First-principles data

Calculations on the (100) surface plane of tetragonal CaPdNiP2 (I-4m2) (film thickness 4.0 Å) with HSE06 (remark: doubtful: it includes the strain energy of another functional's geometry) yield a surface energy of 0.95 J/m².
With PBEsol, we obtain for tellurium replacing bromine (Te_Br) (site 2 of 5) in monoclinic CsHf2Br9 (P2/c) (substitution level 1/36) a substitution energy of 2.80 eV.
With HSE06+D3(BJ), we obtain for arsenic replacing selenium (As_Se) (site 2 of 3) in monoclinic PdNb2Se6 (C2/m) (substitution level 1/30) a substitution energy of 1.47 eV.
With HSE06, we obtain for a neutral native magnesium interstitial (Mg_i) in orthorhombic MgSc2In (Pmmm) (supercell size: 32 atoms) a density of states within about 0.4 eV of the Fermi level of 0.553 states/eV per atom.
Calculations on monoclinic NbV2Mo3Si2 (C2) with r²SCAN yield a calculated band gap of 0.00 eV.
Calculations on trigonal CsHgInCl6 (P312) with r²SCAN+D3(BJ)+SOC (remark: doubtful: it includes the strain energy of another functional's geometry) yield an energy of formation of -1.45 eV per atom.
Calculations on the (001) surface plane of monoclinic Na2TiO3 (C2/c) (film thickness 5.0 Å) with r²SCAN yield an ionization potential of 4.86 eV.
Calculations on tetragonal MnFe4PtNi4 (P4mm) with PBEsol yield a volume of 11.3 Å³ per atom.
With HSE06+D3(BJ), we obtain for VPt2S4Te2 (P-1) a density of states within about 0.4 eV of the Fermi level of 0.212 states/eV per atom, a spin polarisation near the Fermi level of 21.31 % and a largest spin moment on one atom of 1.810 μB.
With PET-OMat-S (machine-learned potential), we obtain for tetragonal MnAgZn (P4/nmm) a bulk modulus of 104 GPa.
With optB86b-vdW, we obtain for the neutral silver vacancy (V_Ag) in cubic SrPd4Ag (F-43m) (supercell size: 24 atoms) a density of states within about 0.4 eV of the Fermi level of 0.624 states/eV per atom.
With HSE06, we obtain for monoclinic MgBeCd2Te4 (Cm) a lattice constant a of 14.78 Å, a lattice constant b of 4.424 Å, a lattice constant c of 7.781 Å, a density of 5.086 g/cm³, a mean distance to the nearest neighbour of 2.635 Å and a β of the conventional cell of 99.38 °.
With PBEsol, we obtain for the neutral silver vacancy (V_Ag) in monoclinic SrAg2RhF8 (P2/m) (supercell size: 36 atoms) (remark: doubtful: the cell isn't fully relaxed) a density of states within about 0.4 eV of the Fermi level of 0.557 states/eV per atom, a spin polarisation near the Fermi level of -27.15 %, a net spin moment of the cell of 3.566 μB and a largest spin moment on one atom of 0.430 μB.
Calculations on the (010) surface plane of orthorhombic TiVO4 (Imm2) (film thickness 9.4 Å) with r²SCAN yield an ionization potential of 4.66 eV.
With r²SCAN, we obtain for cubic Y4IrIn (F-43m) a lattice constant a of 13.69 Å.
With PBEsol, we obtain for Mo substituting for As in NaH4AsO5 (P21/m) (1 in 4) (remark: doubtful) a calculated widest gap near the Fermi level of 3.084 eV.
Calculations on the (100) surface plane of tetragonal GeSiC (I41md) (film thickness 10.0 Å) with HSE06 yield a calculated band gap of 0.00 eV.
With PBEsol, we obtain for rhombohedral Ti2Co3Ir (R-3m) an energy of formation of -0.41 eV per atom.
Calculations on the (001) surface of Sc5S2 (C2/c) (6.2 Å film) with r²SCAN yield a work function of 3.32 eV.
With vdW-DF2, we obtain for the (11-20) surface plane of trigonal Mg2Pd4In3 (P-3m1) (film thickness 4.5 Å) (remark: doubtful) a density of states within about 0.2 eV of the Fermi level of 0.455 states/eV per atom.
With r²SCAN, we obtain for a 2D form of ordered PtSe1.5Te0.5 an electron affinity of 4.86 eV.
Calculations on Zr substituting for Ti in TiNb2Ga2 (P4/mbm) (1 in 6) with r²SCAN+SOC (remark: doubtful: it includes the strain energy of another functional's geometry) yield a substitution energy of -0.07 eV.
Calculations on a 2D form of trigonal HfZrNbS6 (P312) (1 ML) with HSE06+D3(BJ) (remark: doubtful: it includes the strain energy of another functional's geometry) yield an energy of formation of -1.44 eV per atom.
Calculations on Y2AuCuSi2 (P-6m2) with HSE06 yield a density of states within about 0.4 eV of the Fermi level of 0.348 states/eV per atom.